formula, symmetry, system, method, remark, result
kesterite-type copper zinc tin selenide, -, shear strain of +4.5% between the [110] and [001] directions, PBEsol+D3(BJ), -, strain-induced change in total energy 4.899 meV per atom; shearing stress 1.596 GPa
GeNa2S3TeZn, "Cm, #8", -, PBEsol, -, cell volume per atom 23.6 Å³ per atom
B2CaO6Si, "R-3, #148", -, PBEsol, -, n∞ (orientational average) 1.783; signed birefringence (nε − nω) -0.102
ordered Ba2Sb0.5As0.5, "Cmcm, #63", -, PBEsol, -, compression modulus 26 GPa
KRhSe2, "R3m, #160", -, BLYP, -, E_form -0.74 eV atom⁻¹
NbO8Si2Y, "I-4m2, #119", -, r2SCAN, -, calculated energy gap 3.09 eV
L12 HfPt3, "Pm-3m, #221", -, HSE06, without LO-TO splitting, highest phonon wavenumber at q = 0 (without LO–TO splitting) 167 cm⁻¹
ordered AlP0.8As0.2, "I-4m2, #119", -, mTASK, doubtful, me* 0.34 m_e
SrHfO3 (strontium hafnium oxide), "R-3, #148", under biaxial strain of -1% in the (0001) plane, r2SCAN, -, strain-induced change in total energy 2.823 meV per atom; average in-plane stress (σxx + σyy)/2 (tensile > 0) -3.085 GPa
Ga2InP3, "I-4m2, #119", under biaxial strain of -1.2% in the (001) plane, DD-RSH-CAM, -, calculated energy gap 2.05 eV
AsPd4Sb3Sr4, "Imm2, #44", -, r2SCAN+rVV10, -, E_form -1.01 eV atom⁻¹
chalcopyrite zinc silicon diphosphide, -, -1% strain applied along the [110] axis, r2SCAN, -, cell volume per atom 18.8 Å³ per atom